SrAs (P-62m) by r2SCAN+rVV10 -> density 4.42 g/cc, energy relative to the most stable decomposition products -22 meV atom⁻¹, atomisation energy per atom 3.80 eV atom⁻¹
RbFeF<sub>5</sub> (P4/m) by r2SCAN+U -> density 3.42 g/cc, energy relative to the most stable decomposition products -1 meV atom⁻¹
Cs4PdSn4 (C2/c) by DFT (PBE) -> density 4.67 g/cc, energy relative to the most stable decomposition products -13 meV atom⁻¹, atomisation energy per atom 2.50 eV atom⁻¹
Na<sub>2</sub>CdSi (P6<sub>3</sub>/mmc) by DFT (r2SCAN) -> density 3.37 g/cc, energy relative to the most stable decomposition products -11 meV atom⁻¹, atomisation energy per atom 2.07 eV atom⁻¹, electronic DOS g(E<sub>F</sub>) 0.07 per eV per atom
NaAlO<sub>2</sub> (Pna2<sub>1</sub>) by DFT (r2SCAN) -> density 2.77 g/cc, energy relative to the most stable decomposition products -107 meV atom⁻¹, atomisation energy per atom 5.40 eV atom⁻¹; vs measured: density 2.69 g/cm³
CrNbF6 (P-1) by r2SCAN+U -> density 3.72 g/cc, energy relative to the most stable decomposition products 30 meV atom⁻¹
LiAgIn<sub>2</sub>Se<sub>4</sub> (I-4) by r2SCAN+rVV10 -> density 5.13 g/cc, energy relative to the most stable decomposition products 0 meV atom⁻¹, atomisation energy per atom 3.37 eV atom⁻¹
tavorite LiV(PO<sub>4</sub>)(OH) by DFT (r2SCAN) -> density 3.23 g/cc, energy relative to the most stable decomposition products -13 meV atom⁻¹, atomisation energy per atom 5.26 eV atom⁻¹